The band of the Ru-O stretch of O bonded to Mo and Ru (the lower in wavenumber of 2 such; one mode per cell) at the reacting site after the step MoO2Cl2 → MoO2Cl* + Cl* on bare ruthenium (0001) substrate (simulation cell of 1.0 nm²) was studied in PBEsol (remark: such values missed their lab check in r2SCAN+rVV10; the product may have lower forms), where its band position (harmonic approximation) equals 400 cm^-1.
A substitutional nitrogen impurity at the oxygen site adjacent to a substitutional magnesium impurity at the hafnium site in monoclinic HfO2 [P2_1/c] (charge +2, at a 3-fold site of O, C1 symmetry, local vibrational mode: the 2nd highest of 2, an asymmetric O-N-O stretch) was studied in HSE06 at r2SCAN's lattice (remark: its lab check passed, but had no case like this), where its harmonic wavenumber ν̃ equals 1020 cm^-1.